First-principles data

r²SCAN gives hexagonal Lu5NiPb3 in P6_3/mcm a mean Bader basin volume (Lu) of 17.3 Å³, a mean Bader basin volume (Ni) of 22.9 Å³ and a mean Bader basin volume (Pb) of 38.6 Å³.
r²SCAN predicts that monoclinic Mo2Rh4Pt3 in C2/m has a mean Bader basin volume (Mo) of 12.3 Å³, a mean Bader basin volume (Rh) of 14.3 Å³ and a mean Bader basin volume (Pt) of 16.4 Å³.